Calculated properties

## SnPb2S2Se in Imm2, no. 44, +2% uniaxial strain along [100]
DFT (LDA) results
mean atomic volume: 25 Å³/atom

## In3GaAl2N6 in Cm, -1% biaxial strain in the (100) plane
MACE-MPA-0 (machine-learned potential) results
mean atomic volume: 13 Å³/atom